First-principles data

an adlayer of dmbd on Al/Ru-terminated RuAl(110) (1.77 nm² cell, dmbd: 2,3-dimethylbutadiene) was studied in RPBE//rev-vdW-DF2 (remark: not checked against measurements; lies above a mixture of thinner and denser layers in rev-vdW-DF2), where its adsorption energy per adsorbate averaged over the adlayer, 2.8 per square nanometre, negative if bound equals 0.33 eV.

Within optB88-vdW//rev-vdW-DF2, a NO adlayer on Al-terminated tetragonal D0₂₃ ZrAl3(110) (surface cell area 1.47 nm²) (remark: not checked against measurements; the surface itself rearranges; at best metastable in rev-vdW-DF2) is found to have an adsorption energy per adsorbate averaged over the adlayer, 4.1 per square nanometre, negative if bound of -3.15 eV, an adsorption energy per adsorbate averaged over the adlayer, 5.4 per square nanometre, negative if bound of -3.05 eV and an adsorption energy per adsorbate averaged over the adlayer, 7.5 per square nanometre, negative if bound of -2.83 eV.